DFT results

Formula & Symmetry & System & Theory & Mean radial shift ⟨Δr⟩ of the defect's first neighbours (negative if inward) [Å] & max. displacement of host atoms [Å] \\
\hline
Li$_3$PS$_2$Se$_2$ & Fmm2 & neutral sulfur on the selenium site (SSe), 32-atom cell & GGA-PBE & -0.105 & 0.136 \\
WMoSi4 & Cmmm & neutral Si vacancy (next to 2 Mo, 5 Si and 3 W), 36-atom cell & r2SCAN meta-GGA & -0.023 & 0.143 \\
LiGaS2 & Pna21 & neutral S vacancy (site 2 of 2), 32-atom cell & r2SCAN meta-GGA & 0.105 & 0.964 \\
chalcopyrite AISe & - & neutral silver on the selenium site (AgSe), 32-atom cell & r2SCAN meta-GGA & 0.085 & 0.518 \\
B2 RuGa & Pm-3m & neutral Ga vacancy, 32-atom cell & r2SCAN meta-GGA & 0.003 & 0.053 \\
Na2PtC2 & P-3m1 & neutral C vacancy, 30-atom cell & r2SCAN meta-GGA & -0.279 & 0.287 \\
CsNbO$_6$W & Imma & neutral missing oxygen atom (VO) (next to 2 Nb), 36-atom cell & GGA-PBEsol & 0.148 & 0.227 \\
Ge7Si & Pmm2 & neutral Si vacancy, under +3% of biaxial strain in the (100) plane ({110} on the underlying cubic axes), 32-atom cell & GGA-PBEsol & -0.146 & 0.157 \\
Ta$_2$O$_5$ (tantalum(V) oxide) & Cmmm & neutral missing tantalum atom (VTa), 28-atom cell & GGA-PBE & -0.081 & 1.290 \\
S$_4$TaW & P-3m1 & neutral sulfur on the tungsten site (SW), 36-atom cell & PBE+D3(BJ) & 0.085 & 0.153 \\
Hf$_2$O$_8$SiTi & Cmm2 & neutral missing oxygen atom (VO) (site 2 of 4), 24-atom cell & GGA-PBE & 0.321 & 0.466 \\
Al$_5$GaSb$_6$ & Cm & neutral missing antimony atom (VSb) (site 4 of 6), 36-atom cell & GGA-PBEsol & -0.416 & 0.862 \\
CNNb$_2$ & R-3m & neutral missing nitrogen atom (VN), 28-atom cell & DFT-LDA & 0.031 & 0.067 \\
φ-AgIn2 & I4/mcm & neutral In-on-Ag antisite, 24-atom cell & GGA-PBE & 0.076 & 0.093 \\
ordered Sc$_{0.5}$Al$_{0.5}$N & R-3m & neutral missing scandium atom (VSc), 28-atom cell & GGA-PBE & 0.088 & 0.093 \\
ordered Al$_{1.5}$Ga$_{0.5}$O$_3$ & R3 & neutral missing oxygen atom (VO) (site 1 of 2), 40-atom cell & GGA-PBEsol & -0.033 & 0.152 \\
Al$_3$As$_2$BP$_2$ & P3m1 & neutral arsenic on the aluminum site (AsAl) (next to 4 As), 32-atom cell & r2SCAN meta-GGA & 0.119 & 0.124 \\
ordered Al$_{0.5}$Ga$_{0.5}$As & Cm & neutral gallium on the arsenic site (GaAs) (site 2 of 4), 32-atom cell & DFT-LDA & 0.021 & 0.072 \\
Se$_2$TaTe$_2$Zr & P2/m & neutral zirconium on the selenium site (ZrSe), 24-atom cell & GGA-PBEsol & -0.053 & 0.221 \\
LuF$_3$ (lutetium(III) fluoride) & P-3c1 & neutral missing lutetium atom (VLu), 24-atom cell & GGA-PBE & 0.154 & 0.345 \\
C$_2$TaZr & P4/mmm & neutral missing carbon atom (VC) (next to 4 Ta and 2 Zr), under -1.6% of biaxial strain in the (001) plane, 32-atom cell & GGA-PBE & 0.095 & 0.124 \\
As$_3$ClI$_2$Sn$_6$ & C2/m & neutral iodine on the arsenic site (IAs) (site 2 of 2), 36-atom cell & GGA-PBE & 0.392 & 0.508 \\
Li$_2$ZrN$_2$ (lithium zirconium nitride) & P-3m1 & neutral missing lithium atom (VLi), 45-atom cell & GGA-PBE & -0.080 & 0.274 \\
Sr2RuNbO6 & I4/m & neutral Nb-on-Sr antisite, 30-atom cell & GGA-PBEsol & -0.090 & 1.038 \\
SiO$_2$ (silicon(IV) oxide) & P1 & neutral missing oxygen atom (VO) (site 2 of 8), 24-atom cell & GGA-PBE & -0.238 & 0.355 \\
AlCNbTi & P-3m1 & neutral missing titanium atom (VTi), 32-atom cell & r2SCAN meta-GGA & 0.090 & 0.090 \\
BaTiO3 & Pm & neutral Ti-on-Ba antisite, 30-atom cell & GGA-PBE & -0.041 & 0.217 \\
Ti2Pt2GeSi & P-4m2 & neutral Ti vacancy (site 1 of 2), under -0.75% of biaxial strain in the (001) plane, 48-atom cell & GGA-PBEsol & -0.085 & 0.088 \\
Au$_3$Mg$_2$ & P-3m1 & neutral missing magnesium atom (VMg), 30-atom cell & r2SCAN meta-GGA & -0.054 & 0.428 \\
ThOS (thorium oxide sulfide) & P4/nmm & neutral missing oxygen atom (VO), 24-atom cell & r2SCAN meta-GGA & 0.047 & 0.048 \\
MoSi$_6$Ti$_2$ & C222 & neutral missing molybdenum atom (VMo), 36-atom cell & r2SCAN meta-GGA & -0.042 & 0.120 \\
Cd$_3$SeTe$_2$ & P3m1 & neutral missing selenium atom (VSe), 24-atom cell & GGA-PBE & -0.037 & 0.801 \\